* amorphous InGaZnO4, In atom (bonded to 5 O; 2.07 Å from the defect) at an O vacancy (charge +2; the missing O was bonded to 1 In and 2 Ga; nearest metals In at 2.1 Å, Ga at 2.6 Å, Ga at 2.7 Å, Ga at 2.8 Å and Zn at 3.0 Å): r²SCAN (remark: such values missed their lab check, which had only other elements; a learned potential made the glass; includes a lasting rearrangement of the glass) QCC C_Q for In-115 -176 MHz, EFG asymmetry parameter η 0.87
* amorphous InGaZnO_x (In/Ga/Zn molar ratio 2/2/1), In atom (bonded to 7 O; 3.27 Å from the defect) at interstitial H (charge -1; as a hydroxyl; nearest metals Zn at 2.6 Å, In at 2.7 Å, In at 2.8 Å, In at 3.0 Å and Ga at 3.2 Å): r²SCAN (remark: such values missed their lab check, which had only other elements; a learned potential made the glass; metals trap two of the electrons, and in HSE06 such forms are almost never as stable as charge +1; includes a lasting rearrangement of the glass) QCC C_Q for In-115 235 MHz, EFG asymmetry parameter η 0.24
* In₂O₃ in the amorphous state, In atom (bonded to 6 O; 3.62 Å from the defect) at an O vacancy holding two H (charge +2; as one H on metal and a hydroxyl; the missing O was bonded to 4 In; nearest metals In at 2.0 Å, In at 2.1 Å, In at 2.7 Å, In at 2.8 Å and In at 3.8 Å): LAK on r2SCAN geometries (remark: such values missed their lab check, which had only other elements; a learned potential made the glass) QCC C_Q for In-115 -128 MHz
* amorphous ternary oxide containing indium and zinc in a mole ratio of 5 to 1, In atom (bonded to 5 O; to 6 O without the defect; 2.69 Å from the defect) at interstitial H (charge -1; as a hydroxyl; nearest metals Zn at 2.4 Å, Zn at 2.5 Å, In at 2.7 Å, In at 2.7 Å and In at 3.5 Å): HSE06 on r2SCAN geometries (remark: such values missed their lab check, which had only other elements; a learned potential made the glass; it may ionize in a larger cell; metals trap two of the electrons, and in HSE06 such forms are almost never as stable as charge +1; includes a lasting rearrangement of the glass) QCC C_Q for In-115 262 MHz
* amorphous In-Ga-Zn oxide (In:Ga:Zn = 5:1:3), In atom (bonded to 6 O at 2.12 to 2.38 Å), defect-free, quenched sample 3: LAK on r2SCAN geometries (remark: such values missed their lab check, which had only other elements; a learned potential made the glass) QCC C_Q for In-115 -173 MHz
* amorphous InGaZnO_x (In/Ga/Zn molar ratio 3/1/1), In atom (bonded to 5 O; 3.93 Å from the defect) at an O vacancy (charge +2; the missing O was bonded to 3 In; nearest metals In at 2.2 Å, In at 2.2 Å, In at 2.7 Å, In at 3.4 Å and In at 3.6 Å): LAK on r2SCAN geometries (remark: such values missed their lab check, which had only other elements; a learned potential made the glass; includes a lasting rearrangement of the glass) QCC C_Q for In-115 279 MHz
* amorphous In-Ga-Zn oxide (In:Ga:Zn = 3:2:1), In atom (with a share of the trapped electrons; neighbours O at 2.11, 2.15 and 2.20 Å; nearest metal In at 2.80 Å; 2.22 Å from the defect) at an O vacancy holding one H (charge -1; as H on metal; the missing O was bonded to 2 In and 2 Ga; nearest metals Ga at 2.0 Å, In at 2.1 Å, In at 2.2 Å, Ga at 2.2 Å and In at 3.5 Å): LAK on r2SCAN geometries (remark: such values missed their lab check, which had only other elements; a learned potential made the glass; metals trap two of the electrons, and in HSE06 such forms are almost never as stable as charge +1) QCC C_Q for In-115 -387 MHz, EFG asymmetry parameter η 0.07
* amorphous InGaZnO_x (In/Ga/Zn molar ratio 10/1/1), In atom (bonded to 6 O at 2.06 to 2.29 Å), no defects, quench #3: r2SCAN with semicore states (remark: such values missed their lab check, which had only other elements; a learned potential made the glass) QCC C_Q for In-115 252 MHz
* amorphous InGaZnO_x (In/Ga/Zn molar ratio 3/1/2), In atom (bonded to 5 O and 1 H; to 5 O without the defect; 1.90 Å from the defect) at interstitial H (charge -1; as H on metal; nearest metals Zn at 1.8 Å, In at 1.9 Å, In at 2.8 Å, Zn at 3.1 Å and Ga at 3.3 Å): r²SCAN (remark: such values missed their lab check, which had only other elements; a learned potential made the glass; usually not the lowest form at this charge) QCC C_Q for In-115 250 MHz, EFG asymmetry parameter η 0.75
* amorphous ternary oxide containing indium and zinc in a mole ratio of 1 to 1, In atom (bonded to 5 O; 3.94 Å from the defect) at an O vacancy holding two H (charge +2; as one H on metal and a hydroxyl; the missing O was bonded to 4 In; nearest metals In at 2.0 Å, In at 2.1 Å, In at 2.4 Å, In at 2.6 Å and In at 3.5 Å): LAK on r2SCAN geometries (remark: such values missed their lab check, which had only other elements; a learned potential made the glass) QCC C_Q for In-115 -387 MHz
* amorphous InGaZnO_x (In/Ga/Zn molar ratio 4/1/1), In atom (neighbours O at 2.10, 2.11, 2.13, 2.16 and 2.19 Å; nearest metal Zn at 3.06 Å; 2.42 Å from the defect) at an O vacancy (charge +2; the missing O was bonded to 3 In and 1 Zn; nearest metals In at 2.4 Å, In at 2.6 Å, Zn at 2.6 Å, In at 2.7 Å and In at 3.3 Å): HSE06 on r2SCAN geometries (remark: such values missed their lab check, which had only other elements; a learned potential made the glass; the sign means little, as η is near 1) QCC C_Q for In-115 242 MHz, EFG asymmetry parameter η 0.92
* amorphous InGaZnO_x (In/Ga/Zn molar ratio 1/3/2), In atom (bonded to 5 O; 3.87 Å from the defect) at an O vacancy holding one H (charge +1; as H on metal; the missing O was bonded to 2 In, 1 Ga and 1 Zn; nearest metals Ga at 1.7 Å, In at 2.1 Å, In at 2.6 Å, Zn at 2.6 Å and Ga at 3.7 Å): HSE06 on r2SCAN geometries (remark: such values missed their lab check, which had only other elements; a learned potential made the glass) QCC C_Q for In-115 -253 MHz
* amorphous ternary oxide containing indium and zinc in a mole ratio of 1 to 3, In atom (with a share of the trapped electrons; neighbours O at 2.11, 2.24, 2.26 and 2.44 Å; nearest metal Zn at 2.74 Å; 1.89 Å from the defect) at an O vacancy (charge 0; the missing O was bonded to 1 In and 3 Zn; nearest metals Zn at 1.7 Å, In at 1.9 Å, Zn at 2.1 Å, Zn at 2.4 Å and Zn at 3.2 Å): LAK on r2SCAN geometries (remark: such values missed their lab check, which had only other elements; a learned potential made the glass; it may ionize in a larger cell) QCC C_Q for In-115 -235 MHz, EFG asymmetry parameter η 0.18
* amorphous ternary oxide containing indium and gallium in a mole ratio of 3 to 1, In atom (bonded to 5 O at 2.03 to 2.31 Å), no defects, quench #2: r²SCAN (remark: such values missed their lab check, which had only other elements; a learned potential made the glass) QCC C_Q for In-115 217 MHz, EFG asymmetry parameter η 0.38
* amorphous InGaZnO_x (In/Ga/Zn molar ratio 2/1/1), In atom (bonded to 6 O; 3.97 Å from the defect) at an O vacancy (charge +2; the missing O was bonded to 2 Ga and 1 Zn; nearest metals Zn at 2.0 Å, Ga at 2.2 Å, Ga at 2.3 Å, Ga at 2.5 Å and Ga at 3.3 Å): r²SCAN (remark: such values missed their lab check, which had only other elements; a learned potential made the glass) QCC C_Q for In-115 206 MHz, EFG asymmetry parameter η 0.84
* amorphous ternary oxide containing indium and gallium in a mole ratio of 2 to 1, In atom (neighbours O at 2.11, 2.17, 2.23, 2.26, 2.38 and 2.61 Å; H at 1.86 Å; nearest metal Ga at 3.00 Å; 1.86 Å from the defect) at an O vacancy holding one H (charge -1; as H on metal; the missing O was bonded to 2 In and 1 Ga; nearest metals In at 1.4 Å, In at 1.9 Å, Ga at 2.2 Å, In at 3.4 Å and In at 3.4 Å): HSE06 on r2SCAN geometries (remark: such values missed their lab check, which had only other elements; a learned potential made the glass; metals trap two of the electrons, and in HSE06 such forms are almost never as stable as charge +1) QCC C_Q for In-115 249 MHz, EFG asymmetry parameter η 0.72